Computed values

hybrid DFT (HSE06) gives the potassium interstitial in ordered In0.25Al0.75As (P-43m) (chemically ordered alloy) (remark: this charge state isn't settled) a distance from the K atom to its nearest neighbour, As (charge -1) of 2.81 Å.